First-principles data

With TPSS, we obtain for Sr2Au6Ge (No. 225) (remark: doubtful: it includes the strain energy of another functional's geometry) a formation energy of -0.4 eV/atom.
With MACE-MPA-0 (machine-learned potential), we obtain for ReMoPBi3 (Cm) a formation energy of 0.3 eV/atom.
With MS-B86bl, we obtain for rhombohedral perovskite LaCuO3 (remark: doubtful: it includes the strain energy of another functional's geometry) a formation energy of -1.9 eV/atom.
Calculations on La6Zn4CdSi (No. 65) with r²SCAN yield a formation energy of -0.4 eV/atom.
With HSE, we obtain for FrKLaAgCl6 (No. 216) a formation energy of -2.0 eV/atom.
With r²SCAN, we obtain for YNi2Ge2 (No. 129) a formation energy of -0.7 eV/atom.
Calculations on Ba2ZnSeO6 (No. 225) with r²SCAN yield a formation energy of -2.0 eV/atom.
Calculations on GeBi2Se2Te2 (No. 166) with WC (remark: doubtful: it includes the strain energy of another functional's geometry) yield a formation energy of 0.0 eV/atom.